DFT results

compound & space group & method & enthalpy of formation [eV/atom] \\
\hline
LuMnCoB2 & I-4m2 & DFT (r2SCAN) & -0.5 \\
NaAl(SO4)2 & R-3, No. 148 & DFT (r2SCAN) & -2.0 \\
ThSnB & P63/mmc, No. 194 & DFT-PBE & 0.0 \\
K2TeOF4 & Cmcm, No. 63 & r²SCAN+rVV10 & -2.5 \\
AuAlTe2 & I-42d & DFT (r2SCAN) & -0.3 \\
Mg4Hg3P2 & I4/mmm, No. 139 & DFT (r2SCAN) & -0.2 \\
Sc4TaN5 & I4/m, No. 87 & DFT (r2SCAN) & -2.0 \\
Pd2TiTe2 & I-42d, No. 122 & r²SCAN+rVV10 & -0.6 \\
ZrB12 & Fm-3m & DFT (r2SCAN) & -0.2 \\
NaNb3B8 & Fmmm, No. 69 & DFT (r2SCAN) & -0.6 \\
Li2IrPt & Pmm2 & r²SCAN+rVV10 & -0.4 \\
TlGaSe & P-3m1, No. 164 & DFT (r2SCAN) & -0.4 \\
YCu3Al2 & Cmmm, No. 65 & DFT (r2SCAN) & -0.4 \\
Cs2As2P & Fmmm, No. 69 & r²SCAN+rVV10 & -0.6 \\
CaNi2Pt3 & P6/mmm, No. 191 & DFT (r2SCAN) & -0.5 \\
PtZnGe & F-43m, No. 216 & DFT-PBE & -0.4 \\